r2SCAN+rVV10 gives Ti4CrCN4 in C2/m (remark: not the ground state) a spin polarisation near the Fermi level of 6.74 % and a largest on-site spin moment of 2.383 μB.
PBEsol gives Co incorporated on the Ni sublattice (Co_{Ni}) (next to 9 Ni and 3 Sn) in Ni5Sn intermetallic in R32, No. 155 (substitution level 1/20) a spin polarisation near the Fermi level of -19.50 %, a total spin moment per cell of 3.788 μB and a largest on-site spin moment of 1.301 μB.
PBEsol gives a slab model of the (100) surface of Ni2AuZn intermetallic (~8 Å thick, indexed on the ordered crystal's axes, outermost Au replaced by Pt) a spin polarisation near the Fermi level of -26.02 %.
PBEsol gives Na incorporated on the In sublattice (Na_{In}) in Ni3In intermetallic in P6_3/mmc, No. 194 (substitution level 1/6) (remark: doubtful: the average over energy may be far from the value at the Fermi level itself, and can even change the other way) a spin polarisation near the Fermi level of -29.12 %.
MS1 predicts that a neutral Si vacancy in CaFe2SiP in I4mm (25-atom cell) has a spin polarisation near the Fermi level of -9.05 % and a largest on-site spin moment of 2.059 μB.
r2SCAN predicts that a neutral O-site vacancy (V_{O}) in iridium indium oxide (Ir2InO6) in P-31m, No. 162 (27-site supercell) has a spin polarisation near the Fermi level of -20.26 %.
LDA (VWN) predicts that Co incorporated on the Pd sublattice (Co_{Pd}) (next to 2 Au and 10 Pd) in Pd7Au intermetallic in Fm-3m, No. 225 (14.3% Co-doped) (remark: doubtful) has a spin polarisation near the Fermi level of -41.85 % and a total spin moment per cell of 4.016 μB.
rMS-RPBEl predicts that Cd incorporated on the Zn sublattice (Cd_{Zn}) in Pd2NiZn intermetallic in P4/mmm, No. 123 (substitution level 1/8) has a spin polarisation near the Fermi level of -56.72 %, a total spin moment per cell of 6.891 μB and a largest on-site spin moment of 0.813 μB.
r2SCAN predicts that Mn incorporated on the vanadium sublattice (Mn_{V}) in CsCl-type VRu (substitution level 1/16) has a spin polarisation near the Fermi level of 56.05 % and a largest on-site spin moment of 3.884 μB.
r2SCAN predicts that neutral interstitial Cs (Cs_{i}) in cesium sodium vanadium iodide (Cs2NaVI6) in P-3m1, No. 164 (30-site supercell) has a spin polarisation near the Fermi level of 99.35 %, a total spin moment per cell of 7 μB and a largest on-site spin moment of 2.348 μB.
r2SCAN gives a (110)-oriented ordered Hf0.8Zr0.2Co surface in P4/mmm, No. 123 (8.8 Å thin film) a spin polarisation near the Fermi level of 5.11 %.
rMS-RPBEl gives TaVPd2 in P4mm a spin polarisation near the Fermi level of 24.42 % and a largest on-site spin moment of 0.555 μB.